DFT results

Nb2WRuO8 (space group Cmmm), (010) surface, 6.9 Å film
functional: DFT-LDA
remark: doubtful: it includes the strain energy of another functional's geometry
surface formation energy: 1.45 J m-2